Computed values

[rVV10] Sr2TeI2 (P-3m1): volume = 42.1 Å³/atom
[GGA-PBEsol] Co2MnNiB2 (Fmm2), [001]–[100] shear strain: +1.5%: magnetic moment = 0.77 μB/atom